[r²SCAN] Mo5Sb4 (No. 87), Sn_{Sb} center, 1 in 12: substitution energy = 0.22 eV
[PET-OMat-S (machine-learned potential)] L12 TaRh3 (No. 221), Mn_{Rh} center, 1 in 24: substitution energy = 0.72 eV
[r²SCAN] BaMgH4 (No. 63), Ga_{Mg} center, 1 in 8: substitution energy = 2.39 eV
[r2SCAN+rVV10] 1T-TiSe2 (P-3m1), Ge substituting for Ti, 1 in 9: substitution energy = 3.84 eV
[GGA-PBEsol] TiSn2O6 (No. 136), N_{O} center (site 2 of 2), 1 in 24: substitution energy = 4.72 eV
[OFR2] Pt2CuZn (P4/mmm), Li substituting for Cu, 1 in 8 (remark: doubtful: it includes the strain energy of another functional's geometry): substitution energy = -0.80 eV
[GGA-PBEsol] kyanite (Al2SiO5) (P-1), Li substituting for Si (site 2 of 2), 1 in 8 (remark: doubtful: the cell isn't fully relaxed): substitution energy = 9.93 eV
[r2SCAN+rVV10] Mg2SiO4 (P-3m1), Bi substituting for Mg (site 2 of 2), 1 in 12: substitution energy = 8.23 eV
[r2SCAN+SOC] Si6C (R3m), Ge substituting for C (site 1 of 2), 1 in 8 (remark: doubtful: it includes the strain energy of another functional's geometry): substitution energy = -1.88 eV
[r2SCAN+SOC] Sn3Si5Ge8 (No. 156), In_{Si} center (site 1 of 5), 1 in 15: substitution energy = 0.12 eV
[HSE] FeAl6 (No. 63), Ta_{Al} center (site 2 of 3), 1 in 24: substitution energy = -0.06 eV
[r2SCAN+rVV10] GeSb2Se2Te2 (No. 8), I_{Te} center (next to 3 Sb), 1 in 12: substitution energy = 0.24 eV
[HSE06+D3(BJ)] paraelectric antimony sulfoiodide (No. 62), Cd_{Sb} center, 1 in 8 (remark: doubtful: the run may have ended in a false, metastable or unconverged electronic or spin state): substitution energy = 0.88 eV
[AM05] NaCNS (No. 62), Cl_{S} center, 1 in 8 (remark: doubtful: it includes the strain energy of another functional's geometry): substitution energy = 1.44 eV
[rev-vdW-DF2] WMoTe4 (No. 187), Se_{Te} center (next to 3 Mo), 1 in 16: substitution energy = -0.55 eV
[GGA-PBEsol] cadmium diarsenide (No. 98), Nb_{Cd} center, 1 in 8: substitution energy = 1.75 eV